DFT results

tetragonal HfO$_{2}$, F incorporated on the O sublattice (FO), F doping level: 25%
functional: TPSS
calculated gap between filled and empty levels: 0.000 eV

ordered KPbP$_{0.5}$Sb$_{0.5}$ (space group P3m1), Si incorporated on the P sublattice (SiP), site fraction 1/4
functional: PBEsol+D3(BJ)
calculated gap between filled and empty levels: 0.000 eV

Se (space group C2), biaxially strained by +2% in the (11$\bar{2}$0) plane
functional: DFT-LDA
calculated gap between filled and empty levels: 0.167 eV

beta-Ge3N4 (space group P63/m), neutral Ge vacancy, 28-atom cell
functional: B3LYP
calculated gap between filled and empty levels: 1.639 eV
net spin moment of the cell: 4 μB
largest spin moment on one atom: 0.648 μB

γ-InSe (space group R3m), As incorporated on the Se sublattice (AsSe) (site 1 of 2), site fraction 1/14
functional: PBEsol+D3(BJ)
calculated gap between filled and empty levels: 0.000 eV

Ge$_{5}$Si (space group R3), As incorporated on the Si sublattice (AsSi) (site 2 of 2), site fraction 1/4
functional: GFN1-xTB (tight binding)
calculated gap between filled and empty levels: 0.000 eV

CdZn$_{2}$O$_{3}$ (space group P6$_{3}$mc)
functional: PBE+D3
calculated gap between filled and empty levels: 0.153 eV

In$_{2}$GaAsSb$_{2}$ (space group Pmn2$_{1}$)
functional: PBEsol+D3(BJ)
calculated gap between filled and empty levels: 0.000 eV

Li2CuO2 (space group Immm), neutral Li interstitial, 25-atom cell
functional: HSE06 hybrid DFT
calculated gap between filled and empty levels: 0.000 eV
net spin moment of the cell: 4 μB
largest spin moment on one atom: 0.611 μB

ordered GaP$_{0.6}$As$_{0.2}$Sb$_{0.2}$ (space group Cm), neutral Ga-site vacancy (VGa) (site 5 of 5), simulation box of 30 atoms
functional: HSE03
calculated gap between filled and empty levels: 0.000 eV
largest spin moment on one atom: 0.151 μB

ordered Sn$_{0.625}$Si$_{0.375}$ (space group Cm), C incorporated on the Sn sublattice (CSn) (site 5 of 5), C doping level: 5%
functional: DFT-LDA
calculated gap between filled and empty levels: 0.000 eV

SnSi4C5 (space group P3m1), neutral Sn vacancy, 40-atom cell
functional: DFT (PBEsol)
remark: doubtful: the moment doesn't fit the electron count, so bands are partly filled on this k-mesh
calculated gap between filled and empty levels: 0.000 eV

GaAl$_{6}$PAs$_{6}$ (space group Imm2), neutral Ga self-interstitial (Ga$_\text{i}$), simulation box of 28 atoms
functional: PBEsol+D3
calculated gap between filled and empty levels: 0.000 eV

ZrTe$_{5}$ (space group Cmcm)
functional: r2SCAN+D3(BJ)
calculated gap between filled and empty levels: 0.000 eV

ordered Hg$_{0.2}$Zn$_{0.8}$Te (space group Cm), neutral Hg-on-Zn antisite defect (HgZn) (site 1 of 4), simulation box of 30 atoms
functional: PBE0@PBE
calculated gap between filled and empty levels: 1.711 eV

ordered Si$_{0.5}$Ge$_{0.5}$ (space group Imm2), S incorporated on the Ge sublattice (SGe) (site 3 of 3), site fraction 1/15
functional: GFN1-xTB (tight binding)
calculated gap between filled and empty levels: 0.000 eV